DFT results

Compound, Theory, Shortest bond from adsorbate Si to surface Si [angstrom], Nearest surface Mo distance from adsorbate Si [angstrom], Nearest surface Mo distance from adsorbate H [angstrom], Length of the longest Si-H bond within the adsorbed species [angstrom]
SiH4 adsorbate on a Mo/Si-terminated (110) slab of tetragonal MoSi2, rev-vdW-DF2, 2.48, 2.85, 1.82, 1.88